Simulation summary

When a surface Mo atom (bonded to 10 Mo, and to Cl of the adsorbate; 0.1 Å above the adsorbate-free surface's top heavy atom; one of 3 alike) beside reacted ClF3 (split into Cl (on Mo) and 3 × F (on Mo)) on clean (110) surface of molybdenum (adsorbed at a surface density of 0.89 × 10¹⁴ per cm²) is calculated with RPBE ΔSCF on r2SCAN+rVV10 geometries (remark: its lab check passed, but had no case like this; other products may be lower), the core-level Mo 3d5/2 binding energy (from the Fermi level, calibrated to one measured line) is 227.74 eV and the core-level Mo 3d5/2 binding-energy shift (relative to the substrate's own line) is -0.16 eV.